DFT-r2SCAN predicts that the fluorine–yttrium complex (F_O–Y_Al) in α-alumina (charge -1, atom: Y with 6 O at 2.11 to 3.01 Å and 1 F at 2.14 Å, part of the defect) has a Bader charge of Y (ground state) of 2.00 e.